First-principles data

| crystal | symmetry | system | method | remark | result |
|---|---|---|---|---|---|
| bare AlN(10-10) | - | etch step Br2(g) → Br (on 1 Al and 1 N) + Br (on 1 Al) (Br2 breaking its Br-Br bond), 0.93 nm² cell | transition-state theory on RPBE//r2SCAN+rVV10 | not checked against measurements; a lower path may exist | log10 of the rate constant of crossing the barrier in s⁻¹ (from the adsorbed state, 25 °C) 9.1; log10 of the rate constant of crossing the barrier in s⁻¹ (from the adsorbed state, 250 °C) 10.5; log10 of the rate constant of crossing the barrier in s⁻¹ (from the adsorbed state, 600 °C) 11.2 |
| disilicon dinitride oxide | Cmc21, #36 | Sn_Si defect, net spin moment: 0 μB for charge 0, 1 μB for charge -1 | HISS | one charge is never the lowest (negative U); such values missed their lab check | vertical photoionization energy (electron release from charge -1) 3.58 eV; vertical emission energy if radiative (hole capture at charge -1) 3.85 eV |
| P-3m1 Pt2Al3(01-12) with 8.0 O atoms per nm², deposited at random and annealed | - | mean of 2 realizations, slab cross-section 151 Å² | r²SCAN | not checked against measurements | fraction of reflected electrons that keep their in-plane wavevector 0.44; fraction of electrons reflected into another band 0.58 |
| Pca2_1 HfO2 (011) slab in vacuum (8 cation layers) | - | polar axis: c, adsorbate: O as peroxide, atoms added per face per cell: 3, cell area: 37 Å² | r2SCAN+rVV10 | not checked against measurements | polar displacement in the film's middle as a share of the bulk's (along the bulk's direction) 61 %; polar displacement of the cations relative to the anions in the film's middle (in-plane magnitude) 0.188 Å; polar displacement of the cations relative to the anions in the film's middle (toward the positive face) 0.059 Å |
| IrBaGe3 | I4mm, #107 | at the r2SCAN equilibrium geometry | HSE06 + Boltzmann transport with a constant relaxation time | the same calculation in r2SCAN missed its lab check on Hall coefficients for a constant mean free path; the mean Hall coefficient's sign depends on the scattering that is assumed | ordinary weak-field Hall coefficient at 295 K (negative if electron-like) (field along a) 2.18 ×10⁻¹⁰ m³/C; ordinary weak-field Hall coefficient at 295 K (negative if electron-like) (field along c) 5.15 ×10⁻¹⁰ m³/C; ordinary weak-field Hall coefficient at 295 K (negative if electron-like) (averaged over directions) 3.17 ×10⁻¹⁰ m³/C |
| surface of dried amorphous SiO2, with exposed Si atoms under strain and 1.4 free OH per square nanometre | - | Al atom (in CH3AlCl; bonded to C and Cl, and to O of the surface) of reacted AlMe2Cl (split into CH3AlCl (on O) and CH3 (on Si)), adsorbed at a surface density of 0.69 × 10¹⁴ per cm² | HSE06 ΔSCF on r2SCAN+rVV10 geometries | its lab check passed, but had no case like this; one small patch, and a learned potential made the glass; the surface is metastable, as it has a lower form; its calibration, in a metal, may not carry over; other products may be lower | core-level Al 2p3/2 binding energy (from the vacuum level of the adsorbate-free surface, calibrated to one measured line) 80.91 eV |
| Si3N4 on Si(111) | - | N atom (bonded to 3 Si at 1.72 to 1.79 Å; 0.0 Å from the defect's centre; 5.1 Å into the amorphous Si3N4 from the interface) at an N dangling bond (backed by three Si) (charge -1; 5.1 Å into the amorphous Si3N4 from the interface) in a stack | PBEsol ΔSCF on HSE06 geometries | atoms' shifts narrowly missed their lab check; one small model of the interface | core-level N 1s binding-energy shift (relative to the same atom without the defect) -2.50 eV; initial-state part of the N 1s shift (relative to the same atom without the defect) -2.34 eV; final-state (screening) part of the N 1s shift (relative to the same atom without the defect) -0.16 eV |
| clean (110) surface of GaAs | - | reaction PH3(g) → PH2* + H* (dissociative adsorption; PH2 goes to the Ga atom and H to the As atom) at two top atoms that surface each other across a trough (bare Ga and bare As), surface cell area 1.35 nm² | r2SCAN+rVV10 | - | zero-point correction to the activation barrier (from the adsorbed state) -0.11 eV; zero-point correction to the transition-state energy (relative to the separated reactants) -0.04 eV; zero-point correction to the adsorption energy before reaction 0.08 eV; zero-point correction to the reaction energy (from the separated reactants to the product) 0.03 eV |